Calculated properties

We ran PBEsol (partly with r²SCAN force constants) + T-matrix and Boltzmann transport on copper replacing silicon (Cu(Si)) in 3C-CSi (neutral charge state, spin moment 3 μB, defect density 1×10²⁰ cm⁻³) (remark: the same calculation in r2SCAN missed its lab check; leaves out scattering by the defect's spin or reorientation; may not be converged in the phonon mesh; from a small supercell, whose images affect the defect strongly) and found that its thermal conductivity (lattice part, 200 K) is 326 W m⁻¹ K⁻¹, its thermal conductivity (lattice part, 400 K) is 168 W m⁻¹ K⁻¹ and its thermal conductivity (lattice part, 600 K) is 118 W m⁻¹ K⁻¹.